DFT results

Formula, Case, Method, Remark, Result
amorphous In-Ga oxide (In:Ga = 1:2), O atom (of those within 4 Å) whose 1s level changes most at an O vacancy (charge +2), r2SCAN with half a core hole, such values missed their lab check; a learned potential made the glass; some sites include a lasting rearrangement of the glass, O K-edge XAS center-of-mass shift vs. the same atom with no defect (avg. of the 6 sites with 2 O–In and 2 O–Ga bonds) -0.30 eV; O K-edge XAS center-of-mass shift vs. the same atom with no defect (avg. of the 16 sites with 1 O–In and 2 O–Ga bonds) -0.17 eV
low-density amorphous InGaZnO4 (5.53 g/cm³), hydroxyl's O at interstitial H (charge +1), r2SCAN with half a core hole, such values missed their lab check; a learned potential made the glass; some sites aren't minima in HSE06; some sites include a lasting rearrangement of the glass, "O K-edge absorption centroid shift relative to the same atom without the defect, averaged over 37 sites 1.35 eV; change in centroid energy of an atom's O K-edge absorption on introducing the defect, lowest of 37 sites 0.97 eV; shift in the centre of gravity of the O K-edge absorption with respect to the same atom in the absence of the defect, maximum across 37 sites 1.77 eV; 1σ width of the distribution of O K-edge absorption centroid shifts over 37 sites 0.22 eV; O K-edge XAS center-of-mass shift vs. the same atom with no defect (avg. of the 7 sites with 1 O–Ga and 2 O–Zn bonds) 1.17 eV; shift of the O K-edge absorption centroid relative to the same atom without the defect, mean over the 6 sites bonded to 2 In 1.48 eV"